Simulation summary

Calculations on the (010) facet of orthorhombic Mo$_3$Nb$_2$Ti in Amm2 (9.1-Å-thick slab) with AM05 yield a work function Φ of 4.13 eV.
Calculations on the (10-10) surface of SrScPt2Ga2 in P-3m1 (11.4 Å film) with DFT-r2SCAN yield a work function Φ of 4.14 eV.
Calculations on the (001) facet of monoclinic Ga$_2$Au$_4$Y$_3$ in C2/m (7.7-Å-thick slab) with DFT-HSE06 yield a work function Φ of 3.97 eV.
With DFT-PBEsol, we obtain for a slab model of the (100) surface of AlAu$_2$Ca$_2$ (roughly 15 angstroms thick, using the ordered phase's crystallographic axes, outermost gold atoms replaced by silver) a work function Φ of 2.91 eV.